DFT results

According to DFT (LDA), monoclinic CoNi2Al3 [P21/m, No. 11] has a N(E) within ~0.4 eV of E_F of 0.540 states/eV per atom.